Simulation summary

Ti2CSi [Pmc21], (010) surface, 14.1 Å film | DFT-PBEsol | near-Fermi-level density of states (DOS, window half-width ≈ 0.2 eV) 0.511 states/eV per atom
GeNiPtSi [Pmc21] | revPBE | near-Fermi-level density of states (DOS, window half-width ≈ 0.2 eV) 0.278 states/eV per atom
MoTe8Zr [P422], (100) facet, 12.9 Å film | DFT-PBEsol | near-Fermi-level density of states (DOS, window half-width ≈ 0.2 eV) 0.648 states/eV per atom
C2SiW [R3m], (11-20) facet, 7.7 Å film | DFT-PBEsol | near-Fermi-level density of states (DOS, window half-width ≈ 0.2 eV) 0.405 states/eV per atom
MgCuAl2 [Cmcm], (001) surface, 10.7 Å film | DFT-r2SCAN | near-Fermi-level density of states (DOS, window half-width ≈ 0.2 eV) 0.387 states/eV per atom
MoB4 [Immm], (110) surface, 10.2 Å film | rev-vdW-DF2 | near-Fermi-level density of states (DOS, window half-width ≈ 0.2 eV) 0.248 states/eV per atom
C49 titanium disilicide [Cmcm], (001) facet, 5.3 Å film | revPBE | near-Fermi-level density of states (DOS, window half-width ≈ 0.2 eV) 0.484 states/eV per atom
CeLaTe6 [Amm2], ultrathin sheet, 2 layers | PBE+D3(BJ) (remark: doubtful) | near-Fermi-level density of states (DOS, window half-width ≈ 0.2 eV) 0.693 states/eV per atom | spin polarization near EF 54.68 %
Ga6La2Mn, thin film exposing the (111) face, about 10 Å thick (on the ordered crystal's own axes), with Cd for the outermost Ga | DFT-PBEsol | near-Fermi-level density of states (DOS, window half-width ≈ 0.2 eV) 0.983 states/eV per atom | spin polarization near EF -2.34 % | largest on-site spin moment 3.054 Bohr magnetons
GeNi2Si [Pmc21], (010) facet, 17.2 Å film | r²SCAN+rVV10 | near-Fermi-level density of states (DOS, window half-width ≈ 0.2 eV) 0.430 states/eV per atom
CrB-type calcium monosilicide [Cmcm] | WC | near-Fermi-level density of states (DOS, window half-width ≈ 0.2 eV) 0.460 states/eV per atom
HfSeTe [P3m1], ultrathin sheet, 2 layers | DFT (LDA) | near-Fermi-level density of states (DOS, window half-width ≈ 0.2 eV) 0.252 states/eV per atom
δ-tungsten mononitride, (11-20) facet, 8.5 Å film | DFT (LDA) | near-Fermi-level density of states (DOS, window half-width ≈ 0.2 eV) 0.535 states/eV per atom
GeHgSb2 [R3m], (11-20) facet, 6.7 Å film | DFT-r2SCAN | near-Fermi-level density of states (DOS, window half-width ≈ 0.2 eV) 0.389 states/eV per atom
GeSiTi2 [C2/m], (010) facet, 3.7 Å film | DFT-r2SCAN | near-Fermi-level density of states (DOS, window half-width ≈ 0.2 eV) 1.161 states/eV per atom
Rh (rhodium) [Fm-3m], (111) facet, 6.5 Å film | DFT-PBEsol | near-Fermi-level density of states (DOS, window half-width ≈ 0.2 eV) 1.654 states/eV per atom
FeNi [R-3m], (10-10) facet, 5.0 Å film | DFT (LDA) | near-Fermi-level density of states (DOS, window half-width ≈ 0.2 eV) 1.110 states/eV per atom | spin polarization near EF -67.88 % | largest on-site spin moment 2.975 Bohr magnetons
HfN4Ti3 [C2/m] | PW91 | near-Fermi-level density of states (DOS, window half-width ≈ 0.2 eV) 0.423 states/eV per atom
TiVTe4 [P2/m], sheet, 2 layers | PBE+D3(BJ) | near-Fermi-level density of states (DOS, window half-width ≈ 0.2 eV) 0.575 states/eV per atom | spin polarization near EF 34.32 % | largest on-site spin moment 1.217 Bohr magnetons
3R-NbS2 [R3m], sheet, 5 layers | r²SCAN+D3(BJ) | near-Fermi-level density of states (DOS, window half-width ≈ 0.2 eV) 0.921 states/eV per atom
K [Im-3m], (001) surface, 5.2 Å film | DFT-r2SCAN (remark: doubtful) | near-Fermi-level density of states (DOS, window half-width ≈ 0.2 eV) 0.805 states/eV per atom
B27 titanium monosilicide, (001) facet, 9.9 Å film | DFT (LDA) | near-Fermi-level density of states (DOS, window half-width ≈ 0.2 eV) 0.831 states/eV per atom
As2CaPd2 [I4/mmm], (100) facet, 6.4 Å film | DFT-PBEsol | near-Fermi-level density of states (DOS, window half-width ≈ 0.2 eV) 0.408 states/eV per atom
HgAg3 [Pm-3m], (111) surface, 9.4 Å film | DFT-PBE | near-Fermi-level density of states (DOS, window half-width ≈ 0.2 eV) 0.433 states/eV per atom